Calculated properties

1. HfRuMoN3 (I4mm), at 8 GPa: PBEsol electronic density of states near the Fermi level (within about 0.2 eV) 0.789 states/eV per atom
2. Fe4Co3Pt (Im-3m): LDA electronic density of states near the Fermi level (within about 0.2 eV) 1.269 states/eV per atom, degree of spin polarisation around EF -74.33 %, largest single-site spin moment (m_max) 2.645 Bohr magnetons